Simulation summary

At the DD-RSH-CAM level, a H interstitial (Hᵢ) in Cd₃HgSe₄ (P-43m, #215) shows a (+1/0) level relative to the valence band maximum of 1.44 eV and a (+1/0) level's depth below the conduction band minimum of 0.00 eV. According to r2SCAN, a neutral vacancy on the La sublattice (V_La) in Ga₃ZnLa₄ (I4/mmm, #139) (in the lanthanum-rich limit) has an energy of formation with atoms fixed at their unrelaxed positions of 2.75 eV. According to r²SCAN+rVV10, the (101) surface of Cu2InGaTe4 (I-42m) (ending in In over Te, from the bulk band edges) has an ionisation energy of 4.72 eV. According to r2SCAN, double perovskite NbInCa₂O₆(010) surface (terminated by O over O and Ca) has a specific surface energy of 1.33 J m-2. At the r²SCAN with HSE06 band edges level, a vacancy on the Zn sublattice (V_Zn) in Zn₂HgMgS₄ (I-42m, #121) (remark: further charges may be stable) shows a (+3/+2) level relative to the valence band maximum of 0.04 eV, a (+3/+2) level's depth below the conduction band minimum of 2.63 eV, a (+2/0) level relative to the valence band maximum of 0.71 eV, a (+2/0) level's depth below the conduction band minimum of 1.97 eV, a (-1/-2) level relative to the valence band maximum of 1.20 eV and a (-1/-2) level's depth below the conduction band minimum of 1.48 eV. At the HSE06 level, Pd migration by the interstitial mechanism in SiO2 (P3221) (α-quartz, charge 0) shows a barrier to migration in the [0 0 1] direction of 0.09 eV. At the r²SCAN+rVV10 with HSE06 band edges level, the As self-interstitial (Asᵢ) in Ga₄Sb₃As (I-42m, #121) shows a ZPL position for electron capture by a center of charge 0 of 0.50 eV, a relaxation energy E_rel (electron capture, initial charge 0) of 0.29 eV, a ⟨ħω⟩ (e⁻ capture, initial q = 0) of 14 meV, a lower-bound Huang-Rhys factor for capture of an electron by the defect with charge 0 of 20.1 and a classical energy barrier to non-radiative electron capture by the defect in charge state 0 of 0.04 eV. According to r²SCAN with HSE06 band edges, a vacancy on the Ca sublattice (V_Ca) in spurrite (Ca₅Si₂O₁₁C) (4e site at (0.33, 0.01, 0.13), most favorable growth conditions for the defect) (remark: further charges may be stable) has a defect formation energy E^f for a mid-gap Fermi level of -0.30 eV. According to r2SCAN, RhPdAgO₄(011) surface (Imma, #74) (terminated by a half-occupied layer of Pd over Ag) has a computed surface band gap of 0.00 eV. According to r²SCAN+rVV10 with HSE06 band edges, a Li-on-Mg substitution (Li_Mg) in Cd₄MgTe₅ (I-4m2, #119) has a (0/-1) level relative to the valence band maximum of 0.07 eV and a (0/-1) level's depth below the conduction band minimum of 1.79 eV. At the r2SCAN level, bcc vanadium(110) surface (terminated by V over V) shows a displacement of surface vanadium atoms away from the middle of the slab of -0.13 Å. At the r²SCAN with HSE06 band edges level, F on O's site in Cu2O3 (Fdd2) (site 8a at 0 0 0.08, in equilibrium with the phases into which the crystal would decompose) (remark: further charges may be stable) shows a defect formation energy E^f for a mid-gap Fermi level of -0.25 eV.